First-principles data

| formula | space group | case | theory | result |
|---|---|---|---|---|
| cubic CoNb3(110) surface | Pm-3n, No. 223 | - | DFT (r2SCAN) | surface energy 2.67 J/m2 |
| tetragonal O4SnV(100) surface | I4_1md, No. 109 | - | DFT (r2SCAN) | surface energy 0.66 J/m2 |
| triclinic LaN3O3SrTa2(1-11) surface | P1, No. 1 | - | DFT (r2SCAN) | surface energy 1.51 J/m2 |
| tetragonal Mg5S4Se | I4/mmm, No. 139 | - | G0W0@r2SCAN (with r2SCAN's spin-orbit coupling added) | calculated least direct gap by G0W0 with spin-orbit coupling 4.56 eV; calculated excess of the least direct gap over the band gap by G0W0 with spin-orbit coupling 0.15 eV |
| orthorhombic CaN2Sn | Pna2_1, No. 33 | - | G0W0@r2SCAN (with r2SCAN's spin-orbit coupling added) | calculated least direct gap by G0W0 with spin-orbit coupling 2.68 eV; calculated excess of the least direct gap over the band gap by G0W0 with spin-orbit coupling 0.00 eV |
| BaLa2PdO5 | P4/mbm | (201) surface | DFT (r2SCAN) | surface energy 1.26 J/m2 |
| orthorhombic KO6Se2Y(101) surface | Pnma, No. 62 | - | DFT (r2SCAN) | ionization potential 5.50 eV |
| SiTeS | C2/m | - | hybrid DFT (HSE06) | calculated least direct gap 2.32 eV; calculated band gap with spin-orbit coupling 1.88 eV |
| double perovskite barium indium tantalate | - | - | hybrid DFT (HSE06) | lattice thermal conductivity along a at 300 K by the Boltzmann equation in HSE06 5.56 W/(m K); lattice thermal conductivity along b at 300 K by the Boltzmann equation in HSE06 5.56 W/(m K); lattice thermal conductivity along c at 300 K by the Boltzmann equation in HSE06 5.56 W/(m K); free path beyond which half of the heat is carried at 300 K by the Boltzmann equation in HSE06 8.3 nm; mean lattice thermal conductivity with one isotope of each element at 300 K by the Boltzmann equation in HSE06 5.57 W/(m K); share of the heat-carrying phonons' scattering that is by four-phonon collisions at 300 K by the Boltzmann equation in HSE06 18.4 % |
| CsPbPS4 | Pnma | (101) surface | r2SCAN+rVV10 | surface energy 0.29 J/m2 |
| tetragonal Cs3I7Sn2 | I4/mmm, No. 139 | - | r2SCAN+rVV10 | volume 49.2 Å³/atom |
| Mg4HgS5 | Cmc21 | (310) surface | DFT (r2SCAN) | surface energy 0.54 J/m2 |